First-principles data

At the revPBE level, YScSi3N4O3 [Cmm2] (remark: doubtful: it includes the strain energy of another functional's geometry) shows an energy of mixing from Y2Si3N4O3 and Sc2Si3N4O3 in the P-421m structure of 3.641 meV/atom.